## C interstitial at the Σ27 boundary joining (1 -4 1) and (-11 -4 5) planes of two bcc Mo grains, asymmetric, misorientation 35.4°, MLFF-screened site, rank 64 out of 67 counting from the most stable, areal solute concentration 0.79 atoms/nm²
PBEsol + Landauer transport results
remark: the same calculation in r2SCAN missed its lab check on pure metals' clean boundaries
solute contribution to the specific grain boundary resistance: 0.030 fΩ m²
RA: 0.938 fΩ m²
mean electron reflection probability for incidence from the (1 -4 1) grain: 54.5 %
mean electron reflection probability for incidence from the (-11 -4 5) grain: 53.8 %
ballistic Landauer conductance per unit area: 0.5773 ×10¹⁵ S/m²